Calculated properties

compound; symmetry; system; theory; result
Ta; Im-3m; +1% biaxial strain in the (111) plane; GAM; "electronic DOS in a window of about ±0.2 eV centered on the Fermi energy 1.344 states/eV per atom; average v_F 5.459 10⁵ m/s; energy difference ΔE with respect to the unstrained lattice 4.345 meV atom⁻¹; direction-averaged in-plane stress σ_ip (positive for tension) 4.035 GPa"
NbRuFeIn; F-43m; -; AM05; "electronic DOS in a window of about ±0.2 eV centered on the Fermi energy 0.260 states/eV per atom; average v_F 2.036 10⁵ m/s; isotropic shear modulus μ (Hill approximation) 97.91 GPa; Hill-averaged Young's modulus 256.2 GPa; stiffness matrix element C11 341.9 GPa; stiffness matrix element C12 163.5 GPa"
CrPt₆As; P4/mmm; -; optB88-vdW; "electronic DOS in a window of about ±0.2 eV centered on the Fermi energy 1.105 states/eV per atom; spin polarisation near the Fermi level 38.19 %; maximum spin magnetic moment on a single atom 3.106 Bohr magnetons"
BaTi2O5; Pnma; -0.75% biaxial strain in the (100) plane; r2SCAN meta-GGA; CBM effective mass 2.01 m_e
FePt₂Pd₆; C2/m; +3% shear strain between [001] and [010]; r2SCAN meta-GGA; net spin moment 0.6 μB per atom
Fe₂PtPd₄Ni₅; Pm; +2.25% biaxial strain in the (001) plane; SCAN; net spin moment 1.0 μB per atom
ZrVCu₂Ga₄; P4mm; -; HSE06 hybrid DFT; electronic DOS in a window of about ±0.2 eV centered on the Fermi energy 0.385 states/eV per atom
Sn₂HgSeTe₂; I4/mmm; on the lattice of Pb2HgSeTe2; GAM; theoretical E_g 0.0 eV
ZrCr₆Ge₆; P6/mmm; -1.5% uniaxial strain along [0001]; DFT (PBEsol); cell volume per atom 13 Å³/atom
CoRuNi16; C2/m; -; HSE12s; "electronic DOS in a window of about ±0.4 eV centered on the Fermi energy 0.239 states/eV per atom; spin polarisation near the Fermi level -17.71 %; maximum spin magnetic moment on a single atom 2.330 Bohr magnetons"
CdBe₂S₂Se; R3m; -; PET-OMAD-S (machine-learned potential); lowest ω_opt(Γ) (< 0 if imaginary) 53.83 cm-1
Mg₂HfGeO₆; R3; -; WC; CBM effective mass 0.45 m_e